Computed values

Calculations on an O atom (bonded to 1 Ga and 2 Zn; 3.42 Å from the defect) at interstitial H (charge -1; as H on metal; nearest metals Zn at 1.7 Å, Ga at 1.7 Å, Zn at 2.7 Å, Ga at 3.2 Å and Ga at 3.2 Å) in amorphous InGaZnO4 with LAK on r2SCAN geometries (remark: such values missed their lab check; a learned potential made the glass; usually not the lowest form at this charge) yield a ¹⁷O NMR quadrupolar coupling parameter C_Q of 5.03 MHz. Calculations on an O atom (bonded to 4 Ga; 3.62 Å from the defect) at interstitial H (charge -1; as H on metal; nearest metals Ga at 1.6 Å, Ga at 2.8 Å, Ga at 2.9 Å, Ga at 3.0 Å and Ga at 3.2 Å) in a-Ga2O3 with r2SCAN (remark: such values missed their lab check; a learned potential made the glass; usually not the lowest form at this charge) yield a ¹⁷O NMR quadrupolar coupling parameter C_Q of -2.48 MHz and a η (EFG) of 0.76. Calculations on an O atom (neighbours Zn at 1.95 Å (which has 4 O), In at 2.14 Å (6 O), In at 2.17 Å (5 O), In at 2.19 Å (6 O); 2.89 Å from the defect) at an O vacancy holding two H (charge 0; as two H on metals; the missing O was bonded to 2 In and 1 Zn; nearest metals In at 2.1 Å, In at 2.1 Å, Zn at 2.2 Å, In at 3.2 Å and Zn at 3.2 Å) in amorphous indium gallium zinc oxide with an atomic ratio of In:Ga:Zn = 5:1:3 with LAK on r2SCAN geometries (remark: such values missed their lab check; a learned potential made the glass) yield a ¹⁷O NMR quadrupolar coupling parameter C_Q of -1.80 MHz and a η (EFG) of 0.59. With HSE06 on r2SCAN geometries, we obtain for an O atom (bonded to 4 In; 3.74 Å from the defect) at an O vacancy holding two H (charge +2; as one H on metal and a hydroxyl; the missing O was bonded to 3 In; nearest metals In at 1.8 Å, In at 2.3 Å, In at 2.3 Å, In at 3.2 Å and In at 3.6 Å) in amorphous indium gallium zinc oxide with an atomic ratio of In:Ga:Zn = 10:1:1 (remark: such values missed their lab check; a learned potential made the glass) a ¹⁷O NMR quadrupolar coupling parameter C_Q of 2.86 MHz. With HSE06 on r2SCAN geometries, we obtain for an O atom (bonded to 1 In, 1 Ga and 1 Zn at 1.81 to 2.17 Å) (the higher in coupling of 2 such) in amorphous indium gallium zinc oxide with an atomic ratio of In:Ga:Zn = 3:1:2 (quenched, defect-free, sample ID 7) (remark: such values missed their lab check; a learned potential made the glass) a ¹⁷O NMR quadrupolar coupling parameter C_Q of 5.44 MHz. With r2SCAN, we obtain for an O atom (neighbours Zn at 1.99 Å (which has 5 O), In at 2.01 Å (4 O), In at 2.07 Å (5 O); 2.66 Å from the defect) at an O vacancy holding one H (charge +1; as H on metal; the missing O was bonded to 2 In and 1 Ga; nearest metals Ga at 1.6 Å, In at 2.1 Å, In at 2.9 Å, In at 3.1 Å and Ga at 3.2 Å) in amorphous In-Ga-Zn oxide (In:Ga:Zn = 4:2:3) (remark: such values missed their lab check; a learned potential made the glass; the sign means little, as η is near 1) a ¹⁷O NMR quadrupolar coupling parameter C_Q of 5.54 MHz and a η (EFG) of 0.88. Calculations on an O atom (bonded to 1 In and 3 Zn; 3.00 Å from the defect) at interstitial H (charge -1; as H on metal; nearest metals In at 1.8 Å, In at 1.9 Å, Zn at 2.2 Å, Zn at 2.9 Å and Zn at 3.2 Å) in amorphous indium gallium zinc oxide with an atomic ratio of In:Ga:Zn = 1:1:2 with r2SCAN (remark: such values missed their lab check; a learned potential made the glass; usually not the lowest form at this charge; includes a lasting rearrangement of the glass; the sign means little, as η is near 1) yield a ¹⁷O NMR quadrupolar coupling parameter C_Q of 1.83 MHz and a η (EFG) of 0.91. With HSE06 on r2SCAN geometries, we obtain for an O atom (bonded to 1 Ga and 3 Zn at 1.92 to 2.04 Å) in amorphous In-Ga-Zn oxide (In:Ga:Zn = 1:1:4) (defect-free, quenched sample 3) (remark: such values missed their lab check; a learned potential made the glass) a ¹⁷O NMR quadrupolar coupling parameter C_Q of -2.83 MHz. With LAK on r2SCAN geometries, we obtain for an O atom (bonded to 1 In, 1 Ga and 1 Zn at 1.90 to 2.05 Å) in amorphous In-Ga-Zn oxide (In:Ga:Zn = 2:1:1) (defect-free, quenched sample 3) (remark: such values missed their lab check; a learned potential made the glass) a ¹⁷O NMR quadrupolar coupling parameter C_Q of 5.46 MHz. Calculations on an O atom (bonded to 1 In and 2 Zn at 1.94 to 2.10 Å) in amorphous indium zinc oxide with an atomic In:Zn ratio of 2:1 (quenched, defect-free, sample ID 1) with LAK on r2SCAN geometries (remark: such values missed their lab check; a learned potential made the glass) yield a ¹⁷O NMR quadrupolar coupling parameter C_Q of 3.94 MHz. With HSE06 on r2SCAN geometries, we obtain for an O atom (bonded to 1 In and 3 Zn at 1.99 to 2.05 Å) in amorphous indium gallium zinc oxide with an atomic ratio of In:Ga:Zn = 2:1:3 (quenched, defect-free, sample ID 2) (remark: such values missed their lab check; a learned potential made the glass) a ¹⁷O NMR quadrupolar coupling parameter C_Q of -2.07 MHz. Calculations on an O atom (bonded to 2 Ga and 1 Zn at 1.83 to 1.90 Å) in amorphous indium gallium zinc oxide with an atomic ratio of In:Ga:Zn = 1:4:1 (quenched, defect-free, sample ID 2) with LAK on r2SCAN geometries (remark: such values missed their lab check; a learned potential made the glass) yield a ¹⁷O NMR quadrupolar coupling parameter C_Q of 4.44 MHz. Calculations on an O atom (bonded to 2 In and 1 Ga at 1.84 to 2.14 Å) in amorphous indium gallium zinc oxide with an atomic ratio of In:Ga:Zn = 5:1:6 (quenched, defect-free, sample ID 4) with HSE06 on r2SCAN geometries (remark: such values missed their lab check; a learned potential made the glass) yield a ¹⁷O NMR quadrupolar coupling parameter C_Q of 5.01 MHz. Calculations on an O atom (bonded to 2 In and 2 Ga at 1.90 to 2.41 Å) in amorphous indium gallium zinc oxide with an atomic ratio of In:Ga:Zn = 3:2:1 (quenched, defect-free, sample ID 1) with LAK on r2SCAN geometries (remark: such values missed their lab check; a learned potential made the glass) yield a ¹⁷O NMR quadrupolar coupling parameter C_Q of 3.46 MHz. With LAK on r2SCAN geometries, we obtain for an O atom (bonded to 2 In and 1 Ga; to 3 In and 1 Ga without the defect; 2.52 Å from the defect) at an O vacancy holding one H (charge -1; as H on metal; the missing O was bonded to 2 In and 1 Ga; nearest metals In at 2.0 Å, In at 2.0 Å, In at 3.4 Å, In at 3.4 Å and In at 3.5 Å) in amorphous indium gallium oxide with an atomic In:Ga ratio of 3:1 (remark: such values missed their lab check; a learned potential made the glass; metals trap two of the electrons, and in HSE06 such forms are almost never as stable as charge +1) a ¹⁷O NMR quadrupolar coupling parameter C_Q of 3.24 MHz. With LAK on r2SCAN geometries, we obtain for an O atom (bonded to 4 In; 3.05 Å from the defect) at an O vacancy (charge +2; the missing O was bonded to 2 In and 2 Zn; nearest metals Zn at 2.1 Å, In at 2.3 Å, In at 2.5 Å, Zn at 3.0 Å and Zn at 3.1 Å) in amorphous indium zinc oxide with an atomic In:Zn ratio of 1:1 (remark: such values missed their lab check; a learned potential made the glass) a ¹⁷O NMR quadrupolar coupling parameter C_Q of -1.61 MHz.